Simulation summary

crystal; space group; case; method; bulk modulus B [GPa]
BeCu₃Te₄; P4̄3m; -; SevenNet-0 (machine-learned potential); 59
Cd₂BeS₂Se; Imm2; -; PET-MAD-S 1.6 (machine-learned potential); 65
PdTl2F6; P-3m1; -; PET-MAD-S 1.6 (machine-learned potential); 29
C6H18B3Cl6N3Ge3; R3c; -; rVV10; 13
GaAl₃P₃As; R3m; on the lattice of GaAl3P3Sb; DFT-r2SCAN; 64
TaIrCu₄; F4̄3m; -; DFT (LDA); 265
NbPt₂Co; P4/mmm; -; DFT-PBEsol; 276
YInCO; R-3m; -; SevenNet-0 (machine-learned potential); 118
Pd₈InSn₂; C2/m; on the lattice of Au8InSn2; DFT-r2SCAN; 41
InNiSb; F4̄3m; -; DFT (LDA); 106
Sc3Hf2TaCo6; Cmmm; -; DFT-PBEsol; 141
WMoP₂As₂; Cm; -; PET-OMat-S (machine-learned potential); 156
Y₂NiPdGe; Imm2; -; PET-OMat-S (machine-learned potential); 93
Nb₂WCo₄Ag; Pmmm; -; PET-OMat-S (machine-learned potential); 199
ordered Ta₀.₅Nb₀.₅Mo₇; Cmmm; -; MACE-MPA-0 (machine-learned potential); 305
CuTi₂Sb₃; P4̄m2; on the lattice of CuTa2Sb3; DFT-HSE06; 104
Pd₃Al; I4/mmm; -; DFT-PBEsol; 190
PdIn₂; Fm3̄m; -; DFT-HSE06; 86
KBe₄As₃; P4/mmm; -; BEEF-vdW; 47
MgSnBr₆; P312; -; DFT-HSE06; 28
C10H4F2O2Se; Pnma; -; rVV10; 15
C₆H₅IN₂; P1̄; -; rVV10; 9
BaPb₂Te₂Se; Immm; -; DFT (LDA); 47
InAl₃P₃Sb; Pmm2; -; PET-MAD-S 1.6 (machine-learned potential); 67